First-principles data

crystal & space group & case & theory & computed band gap [eV] \\
\hline
Ge2 La2 O9 Sr2 & P2$_{1}$/c & - & DFT-HSE06 & 5.2 \\
zirconium tantalum oxide ZrTa$_{2}$O$_{7}$ & C2 & - & DFT-HSE06 & 4.2 \\
ThTeSe2 & P21/m & - & DFT-HSE06 & 1.1 \\
orthorhombic perovskite TlCaCl3 & Pnma & - & DFT-HSE06 & 4.3 \\
rhenium aluminum silicide ReAlSi & P4/nmm & start: r²SCAN & GW (G0W0@r²SCAN) & 0.7 \\
lithium yttrium zinc arsenide LiY$_{3}$ZnAs$_{4}$ & R3m & - & DFT-HSE06 & 0.0 \\
Be4 Hg1 Se3 Te1 & P3m1 & - & DFT-HSE06 & 0.0 \\
barium palladium sulfide BaPdS & P2$_{1}$3 & - & DFT-PBEsol & 0.8 \\
magnesium zirconium nitride MgZrN$_{2}$ & P3m1 & - & DFT-HSE06 & 3.3 \\
Co2 Si3 Te3 & R$\bar{3}$ & - & DFT-HSE06 & 1.2 \\
Ge2 P2 Pt1 & P2$_{1}$/c & - & DFT-r2SCAN & 0.0 \\
AgAuI2 & C2/c & - & HSEsol & 2.7 \\
intermetallic LiLuPt$_{3}$Be$_{13}$ & P3m1 & - & DFT-r2SCAN & 0.4 \\
F2 Mg1 O2 Sn1 & Pmmm & - & DFT-HSE06 & 3.6 \\
Ti2VN3 & P-3m1 & - & DFT-r2SCAN & 0.0 \\
Al1 Ge1 O6 Ta1 & P4$_{2}$nm & - & DFT-HSE06 & 3.8 \\